crystal & symmetry & system & theory & result \\
\hline
Be3Al5B4 & P-43m & - & r2SCAN meta-GGA & formation energy 0.03 eV/atom \\
LiGaSi2As4 & I-42m & (001) facet & r2SCAN meta-GGA & E_surf 0.69 J/m² \\
HgTiS2 & P63/mmc & - & r2SCAN meta-GGA & cell volume per atom 23.1 A^3/atom \\
BaAgCuSiTe4 & P31 & - & HSE06 hybrid DFT & calculated bandgap 1.72 eV \\
SrWON2 & P31 & - & HSE06 with spin-orbit coupling & HSE06 spin splitting at the conduction band minimum 191 meV; linear-in-k spin-splitting parameter of the conduction band edge from HSE06 0.36 eV Å; relative weight of the Rashba component in the HSE06 conduction-band-edge spin texture 0.00 %; proportion of conduction band edge spin polarization along one axis, HSE06 hybrid functional 100 %; overall weight of one spin axis in the CB-edge spin texture with the HSE06 hybrid functional 100 %; valence-band-edge valley splitting calculated with HSE06 0.000 meV \\
W3Be4C5 & P-6m2 & - & r2SCAN meta-GGA & mass per unit volume 10.60 g/cc; energy above the convex hull of competing phases 18 meV atom⁻¹; cohesion energy 6.65 eV/atom; density of states at the Fermi energy 0.07 per eV per atom \\
WRe2C & P-6m2 & - & r2SCAN meta-GGA & cell volume per atom 12.7 A^3/atom \\
Pt4SnS6 & R-3m & - & HSE06 hybrid DFT & calculated bandgap 0.00 eV \\